Simulation summary

α-cristobalite SiO2(101) terminated by 4.9 non-geminal single silanol groups per nm², reaction O-SiH2Me* + O3 → O-SiHMe(OOOH)* (oxidant's insertion; following O-H* + SiH3Me → O-SiH2Me* + H2; the grafted Si is bonded to one O of the surface), 1.63 nm² cell by RPBE//r2SCAN+rVV10 (remark: not checked against measurements; its electronic state is in doubt; one determinant describes ozone poorly) → energy barrier measured from the adsorbed state 0.18 eV, energy of the transition state above the separated reactants 0.25 eV, reverse activation barrier Ea(rev) 3.00 eV, maximum uphill energy along the reaction pathway, from any state to any later one 0.25 eV